Computed values

[r2SCAN] PbTiAs2O8 [No. 147]: onset of strong absorption (10 per μm) = 3.498 eV, reflectance at 589 nm = 14.36 %, refractive index at 589 nm = 2.220, extinction coefficient at 589 nm = 0.000, refractive index at 193 nm = 2.356, extinction coefficient at 193 nm = 1.371
[HSE06] beta-silver aluminate, biaxially strained by -1% in the (001) plane: onset of strong absorption (10 per μm) = 4.988 eV, reflectance at 589 nm = 9.443 %, refractive index at 589 nm = 1.887, extinction coefficient at 589 nm = 0.000, refractive index at 193 nm = 2.111, extinction coefficient at 193 nm = 0.477
[HSE06] Cu2ZnSnS4 (CZTS) [No. 31]: onset of strong absorption (10 per μm) = 2.984 eV, reflectance at 589 nm = 20.52 %, refractive index at 589 nm = 2.645, extinction coefficient at 589 nm = 0.164, refractive index at 193 nm = 2.510, extinction coefficient at 193 nm = 1.322; vs experiment: Cu2ZnSnS4 (I-4): refractive index 2.715 (at 400 nm, 300 K, spectroscopic ellipsometry)
[PBE0-1/3] NaF5 [No. 141]: onset of strong absorption (10 per μm) = 3.712 eV, reflectance at 589 nm = 19.69 %, refractive index at 589 nm = 2.596, extinction coefficient at 589 nm = 0.000, refractive index at 193 nm = 0.213, extinction coefficient at 193 nm = 1.512
[SG4] BaSc4O7 [No. 59]: onset of strong absorption (10 per μm) = 4.674 eV, reflectance at 589 nm = 12.72 %, refractive index at 589 nm = 2.109, extinction coefficient at 589 nm = 0.000, refractive index at 193 nm = 2.510, extinction coefficient at 193 nm = 1.289
[LDA] CuAlS2 (copper aluminum disulfide) [No. 31]: onset of strong absorption (10 per μm) = 2.370 eV, reflectance at 589 nm = 27.45 %, refractive index at 589 nm = 3.160, extinction coefficient at 589 nm = 0.341, refractive index at 193 nm = 2.616; vs experiment: CuAlS2 (chalcopyrite, I-42d): refractive index 2.4
[DD-RSH-CAM] O3-NaScO2 [No. 166], strained +4.5% in shear between [0001] and [1-100]: onset of strong absorption (10 per μm) = 8.363 eV, reflectance at 589 nm = 7.281 %, refractive index at 589 nm = 1.739, extinction coefficient at 589 nm = 0.000, refractive index at 193 nm = 1.960, extinction coefficient at 193 nm = 0.000
[LDA] NaYSSe [No. 160], strained +1.5% in shear between [0001] and [1-100]: onset of strong absorption (10 per μm) = 2.770 eV, reflectance at 589 nm = 24.02 %, refractive index at 589 nm = 2.922, extinction coefficient at 589 nm = 0.000, refractive index at 193 nm = 2.046, extinction coefficient at 193 nm = 2.073